DFT results

When a free-standing (100) slab of monoclinic (P21/c) ZrO<sub>2</sub> with 7 cation layers (bare) is calculated with one-shot HSE06 on r²SCAN+rVV10 orbitals and geometries (remark: not checked against measurements), the surface energy (mean of both faces) is 1.85 J/m2 and the energy relative to the bulk monoclinic (P21/c) phase is 457.5 meV per cation.

When a free-standing (001) slab of monoclinic (P21/c) HfO<sub>2</sub> with 6 cation layers (with 1 × (3 O replaced by 2 N) on each face per 26 Å² cell) is calculated with HSE06 on r²SCAN+rVV10 geometries (remark: not checked against measurements), the surface energy (mean of both faces, relative to the crystal and free NH3 and H2O at 0 K) is 4.64 J/m2, the energy relative to the bulk monoclinic (P21/c) phase and free NH3 and H2O at 0 K is 1273.8 meV per cation, the energy change from the bare film (per 3 O replaced by 2 N, taking up NH3 and giving off H2O, negative if favorable) is 4.990 eV, the magnitude of the difference between its faces' vacuum levels is 0.00 eV and the change in ionisation energy from the bare film (from the bulk band edge, mean of both faces) is 0.31 eV.

We ran r²SCAN on r²SCAN+rVV10 geometries on a t-Hf<sub>0.5</sub>Zr<sub>0.5</sub>O<sub>2</sub> (110) slab in vacuum (P42/nmc, 6 cation layers) (indexed on a 3.6 × 3.6 × 5.2 Å cell, Hf and Zr in alternate planes, with 2 × (O replaced by 2 F) on each face per 26 Å² cell) (remark: not checked against measurements; it may have no barrier to the lower form; only metastable) and found that its surface energy (mean of both faces, relative to the crystal and free HF and H2O at 0 K) is -1.52 J/m2, its energy relative to the bulk monoclinic (P21/c) phase and free HF and H2O at 0 K is -299.4 meV per cation, its energy change from the bare film (per O replaced by 2 F, taking up HF and giving off H2O, negative if favorable) is -2.812 eV and its magnitude of the difference between its faces' vacuum levels is 0.00 eV.